DFT results

Within DFT (r2SCAN), CoV2Se4 [C2/m] is found to have a bulk modulus B of 71 GPa.
Within DFT (r2SCAN), Ti5NbC5 [C2/m] is found to have a bulk modulus B of 235 GPa.
ScHf4N4 [I4/m] was studied in DFT-PBEsol, where its bulk modulus B equals 223 GPa.
Li4Cu3Ni3Te2O16 [Cm] was studied in DFT (r2SCAN), where its bulk modulus B equals 144 GPa.
Within DFT (r2SCAN), La10Si8O3 [P6/mmm] is found to have a bulk modulus B of 84 GPa.
Within DFT (r2SCAN), Sc5ZrN4 [C2/m] is found to have a bulk modulus B of 150 GPa.
LiCaAsO4 [Cmcm] was studied in DFT (r2SCAN), where its bulk modulus B equals 86 GPa.
Zr5N6 [P63/mcm] was studied in DFT (r2SCAN), where its bulk modulus B equals 212 GPa.
Sr2Cu5Al5 [Cmmm] was studied in DFT (r2SCAN), where its bulk modulus B equals 84 GPa.
Within DFT (r2SCAN), PbDy4Te3 [Cmmm] is found to have a bulk modulus B of 63 GPa.
ordered InSb0.75As0.25 [I-42m] was studied in r2SCAN+rVV10, where its bulk modulus B equals 49 GPa.
Within r2SCAN+rVV10, Ag12Zn12In11IrSe36 [P1] is found to have a bulk modulus B of 57 GPa.
Within DFT (r2SCAN), ThMo2Si2C [P4/mmm] is found to have a bulk modulus B of 199 GPa.
SrCaNi2Zn2 [Pmc21] was studied in DFT (r2SCAN), where its bulk modulus B equals 53 GPa.
Within r2SCAN+rVV10, NaBaScSi2O7 [P21/m] is found to have a bulk modulus B of 101 GPa.
Cu2HgSiTe2Se2 [C2] was studied in r2SCAN+rVV10, where its bulk modulus B equals 62 GPa.
CuMgInTe3 [C2221] was studied in r2SCAN+rVV10, where its bulk modulus B equals 47 GPa.
Within DFT (r2SCAN), SrAu10Zn2 [Fmmm] is found to have a bulk modulus B of 106 GPa.
Mn8Ni9Al18Bi [C2/m] was studied in DFT (r2SCAN), where its bulk modulus B equals 114 GPa.
Within r2SCAN+rVV10, In24RuAs7Se24 [P1] is found to have a bulk modulus B of 36 GPa.
Dy2CoSi2 [C2/m] was studied in DFT (r2SCAN), where its bulk modulus B equals 101 GPa.
La8Ge5Se [I-4] was studied in DFT (r2SCAN), where its bulk modulus B equals 54 GPa.
Within DFT (r2SCAN), Y3GaTe2 [C2/m] is found to have a bulk modulus B of 58 GPa.
Within DFT (r2SCAN), Hf6P2N [C2/m] is found to have a bulk modulus B of 165 GPa.
Within DFT (r2SCAN), Ti4Sb2O11 [C2/c] is found to have a bulk modulus B of 118 GPa.
Within DFT (r2SCAN), L12 TiIr3 [Pm-3m] is found to have a bulk modulus B of 320 GPa.
Within DFT (r2SCAN), LuYO3 [P63/mmc] is found to have a bulk modulus B of 152 GPa.
Within DFT (r2SCAN), Nb4C2P [Cmcm] is found to have a bulk modulus B of 249 GPa.
Ta5Ga2Si [I4/mcm] was studied in DFT (r2SCAN), where its bulk modulus B equals 210 GPa.
Within DFT (r2SCAN), Ta2VC3 [C2/m] is found to have a bulk modulus B of 295 GPa.
K2Ir3O8 [C2/m] was studied in DFT (r2SCAN), where its bulk modulus B equals 74 GPa.
K2Cu2Te5 [Cmcm] was studied in r2SCAN+rVV10, where its bulk modulus B equals 28 GPa.